Task: estimate the r2SCAN+rVV10 result for Nb(110)/MgNb2O6(100) (remark: this method failed a lab check: work of separation).
Answer: work of separation 2.57 J/m²

Q: What does r2SCAN+rVV10 give for R-3c Al2O3(0001) on R-3m Ba3P2O8(0001)?
A: The work of separation is 1.53 J/m², the shortest distance across is 1.86 Å and the interface dipole is 2.31 eV.

Task: estimate the r2SCAN+rVV10 result for R-3m RbDyO2(10-14) on Fd-3m Si(111).
Answer: shortest distance across 1.72 Å

Q: What does HSE06 with r2SCAN's spin-orbit shift give for InOBr on ZrSSe?
A: The theoretical lower sheet's gap is 1.38 eV and the theoretical upper sheet's gap is 3.65 eV.